Calculated properties

DFT (PBEsol) gives Al1 Ga1 In1 N3 (P3m1) a reciprocal of the direction-averaged inverse hole effective mass of 0.704 mₑ. GLLB-SC gives o-HfO2 (Pca21) a reciprocal of the direction-averaged inverse hole effective mass of 1.600 mₑ. DFT (PBEsol) gives B1 Mg1 Na1 O3 (C2/c) (uniaxially strained by -1% along [100]) (remark: doubtful) a reciprocal of the direction-averaged inverse hole effective mass of 1.691 mₑ. GLLB-SC gives Cd2 Cl6 Zn1 (P-3m1) (remark: doubtful) a reciprocal of the direction-averaged inverse hole effective mass of 1.756 mₑ. DFT (PBEsol) predicts that a sheet of Bi2S3 (-2% biaxial strain in its plane) has a reciprocal of the direction-averaged inverse hole effective mass of 0.448 mₑ, an energy difference ΔE with respect to the unstrained lattice of 7.044 meV atom⁻¹ and a mean normal membrane stress (tension positive) of -2.066 N/m. DFT (r2SCAN) gives a nanosheet of Cd1 H2 O2 (remark: doubtful) a reciprocal of the direction-averaged inverse hole effective mass of 1.315 mₑ. DFT (PBEsol) gives O6 Pb2 Sn1 Ti1 (Pmm2) a reciprocal of the direction-averaged inverse hole effective mass of 0.562 mₑ. DFT (PBE) predicts that O8 Si3 Zr1 (C2) (remark: doubtful) has a reciprocal of the direction-averaged inverse hole effective mass of 3.849 mₑ. DFT (r2SCAN) gives C6 Hf1 Si5 (P3m1) a reciprocal of the direction-averaged inverse hole effective mass of 0.737 mₑ. DFT (PBE) predicts that Mg3 S5 Se1 Zn3 (P3m1) (uniaxially strained by -2.25% along [11-20]) has a reciprocal of the direction-averaged inverse hole effective mass of 0.439 mₑ, an energy difference ΔE with respect to the unstrained lattice of 2.589 meV atom⁻¹ and an axial stress under uniaxial loading (tensile positive) of -1.607 GPa. mBJ predicts that Bi1 O4 V1 (Cmmm) has a reciprocal of the direction-averaged inverse hole effective mass of 0.242 mₑ. PBE+D3(BJ) gives Au1 In1 S3 (C2/c) a reciprocal of the direction-averaged inverse hole effective mass of 0.988 mₑ.